Calculated properties

Compound; Symmetry; System; Theory; Remark; Average distance from the dopant site to its 16 nearest neighbors [Å]; Change in average atomic volume [%]
P1 Pt3 Sr1; C2/m; K_Sr, substituted fraction x = 1/6; DFT (r2SCAN); doubtful: the cells may differ in a second way, such as a distortion that only some of them made, so their differences needn't come from the stated change; 3.321; 0.262
Au1 Cu4 Sn1; F-43m; Si_Sn, substituted fraction x = 1/4; DFT (r2SCAN); -; 2.945; -0.388
Ge4 Ni1 Pt3 Y2; C222; Gd_Y, substituted fraction x = 1/6; DFT-PBEsol; -; 3.239; 0.643
Ga2 Y1 Zn2; I4/mmm; La_Y, x_La = 11.1%; DFT (r2SCAN); -; 3.279; 1.165